Computed values

An In atom (bonded to 5 O; 3.93 Å from the defect) at interstitial H (charge -1; as H on metal; nearest metals In at 1.8 Å, Zn at 2.6 Å, In at 3.1 Å, Zn at 3.1 Å and Zn at 3.1 Å) in amorphous InZnO_x (In/Zn = 1/1) was studied in r²SCAN (remark: not checked against measurements; a learned potential made the glass; usually not the lowest form at this charge; without the cell's charged background, about 0.2 eV higher per unit of positive charge; with the core hole its sign may differ), where its initial-state In 1s core-level binding energy shift relative to the In average in the defect-free film equals -0.29 eV and its defect-induced initial-state shift in the In 1s binding energy of the same atom equals -0.10 eV.
Within HSE06 on r2SCAN geometries, an O atom (bonded to 1 In, 1 Ga and 1 Zn; 2.12 Å from the defect) at an O vacancy (charge +2; the missing O was bonded to 1 Ga and 2 Zn; nearest metals Zn at 2.1 Å, Ga at 2.1 Å, Zn at 2.9 Å, In at 2.9 Å and Ga at 3.1 Å) in non-crystalline InGaZnO₄ formed by cooling at 3 kelvin per picosecond (remark: such values missed their lab check; a learned potential made the glass; includes a lasting rearrangement of the glass) is found to have a nuclear quadrupole coupling constant C_Q of ¹⁷O of 4.44 MHz.
Within r2SCAN+rVV10, the reaction O-H* + Si2Cl6 → O-Si(SiCl3)Cl2* + HCl (first ligand exchange; SiCl3 = trichlorosilyl) on Si(100)-(2×1), with one OH and one H on each dimer, and every OH on the same side of the row (1.18 nm² cell) is found to have an equilibrium length of the product's newly created Si-O bond of 1.60 Å.
Within ωB97M-V/SMD//B3LYP-D4, the aqueous cleavage of the Zr-O bond of Zr(OH)3-OZr(OH)3 (a cluster model of ZrO2) by H2SO4 (3 further explicit waters, etchant at 1 mol/L, its parts already together, a path on which the metal first binds the new group) (remark: this method missed its lab check; the metal has fewer neighbors than in many solids, so may react far more easily than its film; the metal may hold too few waters; ωB97M-V's barriers on metals are below measured ones; forms with a further bridge, which can be much lower, were left out) is found to have a gas-phase electronic component of the free-energy barrier at 25 °C of 28.3 kJ/mol, a ΔΔG‡_solv (continuum model, 25 °C) of 26.4 kJ/mol, a ΔZPE‡ at 25 °C of -5.8 kJ/mol, a thermal enthalpy term ΔH‡_therm of the Gibbs energy of activation at 25 °C of -1.6 kJ/mol and a contribution of the entropy of activation to ΔG‡ at 25 °C (−TΔS‡) of 3.9 kJ/mol.